Computed values

crystal, system, theory, remark, result
amorphous SiO2 with 4.1 OH per nm², "etch step (*O)2SiF2 + NH3(g) → (*O)SiF2(NH2) + *OH (NH3 breaking the Si-O back bond; once the site has reacted with 1 HF), at the Si that starts bonded to F at 1.57, F at 1.58, O at 1.59 and O at 1.61 Å, whose 1.59 Å bond breaks, 1.45 nm² cell", r²SCAN+rVV10, "one patch of a glass that a learned potential made; one site of one small amorphous model; the surface is metastable, as it has a lower form", "change in zero-point energy upon adsorption, before reaction 0.1 eV"
a-In–Ga–Zn–O with cation ratio In:Ga:Zn = 3:1:1, "O atom (bonded to 3 In and 1 Ga; 2.93 Å from the defect) at an O vacancy (charge 0; the missing O was bonded to 2 In and 1 Ga; nearest metals Ga at 1.6 Å, In at 1.9 Å, In at 2.6 Å, In at 3.5 Å and In at 3.7 Å)", HSE06 on r²SCAN geometries, such values missed their lab check; a learned potential made the glass; it may ionize in a larger cell, ¹⁷O QCC (C_Q) -2.40 MHz
a-In–Ga–Zn–O with cation ratio In:Ga:Zn = 1:1:4, "O atom (bonded to 1 In, 1 Ga and 2 Zn; 3.76 Å from the defect) at an O vacancy (charge +2; the missing O was bonded to 1 Ga and 3 Zn; nearest metals Zn at 2.2 Å, Zn at 2.4 Å, Ga at 2.4 Å, Zn at 2.6 Å and Ga at 3.1 Å)", HSE06 on r²SCAN geometries, such values missed their lab check; a learned potential made the glass, ¹⁷O QCC (C_Q) -2.27 MHz
O at an interstitial site in amorphous In-Ga-Zn oxide (In:Ga:Zn = 4:1:1 at. ratio), "at a site where it rests at charge 0 as a peroxide ion, with O bonded to In at 2.32 Å, In at 2.35 Å, Zn at 2.49 Å, and O bonded to In at 2.24 Å, In at 2.27 Å, In at 2.62 Å", r2SCAN, "a learned potential made the glass; not checked against measurements, and a related check on crystals missed; one site in one model; includes a lasting rearrangement of the glass", E(0/2-) - E_VBM 0.92 eV